Cd3AlGa2Sb3Te3 (Cm) was studied in HSE06, where its energy of formation equals -0.39 eV per atom. Within HSE06, MgSnF6 (Fm-3m) (8 GPa) is found to have a calculated smallest direct gap of 8.114 eV. Within PET-MAD-S 1.6 (machine-learned potential), ZrRhPt (P63/mmc) is found to have an energy of formation of -0.98 eV per atom. NbPt3S8 (P-3m1) was studied in BEEF-vdW (remark: doubtful: it relaxed to a cell whose proportions differ from the given one's by over 8%), where its lowest optical phonon at the zone centre (negative if imaginary) equals -120.1 cm⁻¹. Within HISS, TiLi (P4/nmm) (remark: without LO-TO splitting) is found to have a top optical phonon of 342 cm⁻¹. HfRuCuSi2 (I-4m2) ((001) plane strained biaxially by +2.25%) was studied in TM, where its volume equals 14.6 Å³ per atom. Within DD-r2SCANH, B4As3P (Cm) is found to have a calculated band gap of 1.80 eV. Within r2SCAN, LiZrIn6 (P4/mmm) is found to have a resistivity from phonons at 300 K (in the basal plane) of 29.20 μΩ cm, a resistivity from phonons at 300 K (along c) of 22.54 μΩ cm, an electron-phonon coupling constant λ of 0.492 and an electrons' mean free path at 300 K of 6.800 nm. Within PBEsol, BaIn2TeSe3 (C2) ((100) plane strained biaxially by -3%) (remark: without LO-TO splitting) is found to have a top optical phonon of 227 cm⁻¹. Within MACE-MPA-0 (machine-learned potential), HfTi2B6 (P6/mmm) is found to have an energy of formation of -1.03 eV per atom. Hf4Al2CF (P-3m1) was studied in r2SCAN+rVV10, where its density of states within about 0.2 eV of the Fermi level equals 0.448 states/eV per atom. Within HSE06, TaTiSi (I4/mmm) is found to have an energy of formation of -0.65 eV per atom. Within r2SCAN+SOC, Y4Ir2AgAuC2 (I4/mmm) is found to have a density of states within about 0.4 eV of the Fermi level of 0.319 states/eV per atom. ScZrRuCo (P4mm) ((100) plane strained biaxially by +2.4%) was studied in WC, where its density of states within about 0.2 eV of the Fermi level equals 0.462 states/eV per atom and its mean Fermi velocity equals 3.219 10⁵ m/s. Within r2SCAN, YSc2In2N5 (Cm) ((001) plane strained biaxially by +1.5%) is found to have a static permittivity of 56.0. Within HSE06, PdTe2 (P-3m1) (ε_[0001] = -1.5%, uniaxial) (remark: without LO-TO splitting) is found to have a top optical phonon of 187 cm⁻¹.